When RbK2OCl in P4/mbm is calculated with hybrid DFT (HSE06), the computed VBM–CBM gap is 2.11 eV.